Within AM05, orthorhombic Mn2ZnGaGe2 in Cmcm, No. 63 (remark: doubtful: it includes the strain energy of another functional's geometry) is found to have a ΔE_mix vs. I4/mmm MnGaGe and I4/mmm MnZnGe of -19.73 meV atom⁻¹.